Computed values

HSE06 predicts that P substituting for Si (site 6 of 14) in GeSi7 [P1] (1 in 28) has a calculated largest energy gap near the Fermi level of 1.009 eV and a calculated HOMO-LUMO gap of 0.000 eV.
PBEsol predicts that Ge2MgO5 [Pbam, no. 55] has an average volume per atom of 10.1 Å^3/atom.
r2SCAN predicts that a neutral Mg-site vacancy in MgRh2Ta [I4/mmm, no. 139] (32-atom cell, from the pure elements) has a formation enthalpy of 1.98 eV.
PBEsol+DMFT predicts that Fe5Ir [Cmmm] has a maximum long-time d-shell magnetic moment in the paramagnetic phase of 2.235 μB and a max. d-shell μ_inst of 2.591 μB.